A (110) film of Au4Si (about 8 Å thick) was studied in MS-PBEl (remark: doubtful), where its DOS near E_F (about ±0.2 eV) equals 0.201 states/eV per atom. Within HSE06, ordered Pb2SnMgTe1.5S2.5 [P1] is found to have a calculated band gap E_g of 1.2 eV. The (11-20) surface of HfTe [P-6m2] (7.4 Å film) was studied in TM (remark: doubtful: it includes the strain energy of another functional's geometry), where its specific surface energy equals 1.3 J/m2. The (100) surface plane of lanthanum nickel ruthenium germanide LaNiRuGe2 [I-4m2] (10.2 Å film) was studied in HISS, where its DOS near E_F (about ±0.2 eV) equals 0.253 states/eV per atom. NbW2MoTe8 [P3m1] was studied in rVV10, where its DOS near E_F (about ±0.4 eV) equals 0.343 states/eV per atom. A neutral Ca-site vacancy (V_Ca) (site 2 of 2) in calcium lanthanum selenide Ca4LaSe5 [I4/mmm] (30-atom cell) was studied in r2SCAN, where its average nearest-neighbor outward relaxation at the defect site equals 0.090 Å and its maximum displacement of a host atom from its unrelaxed position equals 0.186 Å. The (001) surface of CoCr2Te4 [C2/m] (11.6 Å film) was studied in LDA (remark: doubtful: it includes the strain energy of another functional's geometry), where its specific surface energy equals 1.1 J/m2. A neutral Pd-site vacancy (V_Pd) in lanthanum palladium sulfide LaPd3S4 [Pm-3n] (32-atom cell, from the pure elements) was studied in HSE06 (remark: doubtful: it includes the strain energy of another functional's geometry), where its defect formation energy equals 0.9 eV. Within vdW-DF-C09, an As dopant on a S site (As_S) (site 1 of 4) in ordered In0.75Ga0.25S [P2/m] (1 in 16) (remark: doubtful: it includes the strain energy of another functional's geometry) is found to have a substitutional energy of 1.8 eV. The (11-20) surface plane of rubidium potassium silver antimonide Rb3K2AgSb2 [R-3m] (9.1 Å film) was studied in r2SCAN, where its E_vac − E_VBM equals 2.8 eV. A neutral Au-on-Ag antisite (10-fold site) in Au8Ag3Ga2 [Cmmm] (26-atom cell) was studied in HSE06, where its DOS near E_F (about ±0.4 eV) equals 0.266 states/eV per atom. Within r2SCAN+rVV10, intermetallic ScNi2Ag [P4/mmm] is found to have a DOS near E_F (about ±0.4 eV) of 0.412 states/eV per atom. BaCa2PSb [P4mm] was studied in SevenNet-l3i5 (machine-learned potential), where its C44 equals 5.28 GPa, its Hill-averaged Poisson ratio equals 0.324, its polycrystalline longitudinal sound velocity equals 3.218 km s⁻¹, its speed of sound (shear waves, polycrystal) equals 1.641 km s⁻¹ and its Debye temperature from elastic constants equals 160.8 K. A Sb dopant on a Sn site (Sb_Sn) (site 2 of 4) in ordered Sn0.4Si0.1Ge0.5 [Cm] (1 in 12) was studied in PBEsol, where its substitutional energy equals 0.6 eV. Within HSE06, the indium mercury telluride In4HgTe3 [P2/c] (remark: doubtful: it includes the strain energy of another functional's geometry) is found to have a formation energy of -0.3 eV/atom. Within PBEsol, a Fe dopant on a Ge site (Fe_Ge) (site 2 of 2) in ordered Sn0.25Ge0.75O2 [C2/m] (1 in 9) (remark: doubtful: two programs disagree under PBEsol) is found to have a substitutional energy of 1.6 eV.